AM05 predicts that Co2RhLa6 in P-31m (remark: doubtful: it includes the strain energy of another functional's geometry) has an energy of formation of -0.10 eV/atom.
PET-MAD-S 1.6 (machine-learned potential) gives Sc5SiSe2S2 in C2/m an energy of formation of -1.78 eV/atom.